Simulation summary

| compound | symmetry | case | functional | (PF/τ)_max (300 K) [×10¹⁰ W/(m K² s)] | (PF/τ)_max (600 K) [×10¹⁰ W/(m K² s)] | (PF/τ)_max (900 K) [×10¹⁰ W/(m K² s)] |
|---|---|---|---|---|---|---|
| rock-salt BaSe | Fm-3m | holes | HSE06 + spin-orbit coupling | 18 | 50 | 83 |